Simulation summary

WVS4 (tungsten vanadium sulfide) [C2/m], two-dimensional structure, number of layers: 1
functional: PBE+D3(BJ)
⟨d_NN⟩: 2.366 Å
height difference Δz between the highest and lowest atoms: 3.064 Å
cell length a: 3.157 Å
unit-cell edge length b: 5.480 Å

SnF2 (tin(II) fluoride) [P4_12_12], (001) face, 19.3 Å thick film
functional: GGA-PBE
calculated E_g (direct): 3.743 eV

tetragonal zircon bismuth orthovanadate (110) [I4_1/amd], 5.2 Å thick film
functional: PBE+U
γ_surf: 0.4 J m⁻²

Co2Cu3 [Immm]
functional: MEAM (force field)
lowest ω_opt(Γ) (< 0 if imaginary): 110.3 1/cm

BiSb (bismuth antimonide) [R3m], (11-20) face, 4.4 Å thick film
functional: GGA-PBEsol
remark: doubtful
WF: 4.4 eV

VWO5 (vanadium tungsten oxide) [Pmma]
functional: SevenNet-l3i5 (machine-learned potential)
volume: 12 Å3/atom

Cs2AgYCl6 [Fm-3m], Ce substituting for Y, 1 in 4
functional: HSE
calculated highest occupied to lowest unoccupied eigenvalue gap: 4.691 eV
total spin moment m_s of the cell: 1 Bohr magnetons
largest atomic spin magnetic moment: 0.984 Bohr magnetons

Ti2Ag [I4/mmm], (001) surface, 6.0 Å film
functional: LDA
WF: 4.3 eV

CdSe [Fm-3m], (001) surface, 11.5 Å film
functional: PBEsol+D3(BJ)
remark: doubtful
electronic density of states near the Fermi level (within about 0.2 eV): 0.185 states/eV per atom

NaLiAsPN4 [I-4], neutral Li vacancy, 32-atom supercell, elemental reference states
functional: AM05
remark: doubtful: it includes the strain energy of another functional's geometry
formation energy: 4.0 eV

Sn4Ge2SeTe5 [P3m1], Ag replacing Sn (site 1 of 4), 1 out of 12
functional: GGA-PBE
calculated max. energy gap near E_F: 0.458 eV
calculated highest occupied to lowest unoccupied eigenvalue gap: 0.000 eV

YAlO3 (yttrium orthoaluminate) [R32]
functional: GGA-PBEsol
Voigt–Reuss–Hill shear modulus: 78.44 GPa
E_Hill: 205.8 GPa
elastic stiffness c11: 323.7 GPa
elastic stiffness c12: 154.6 GPa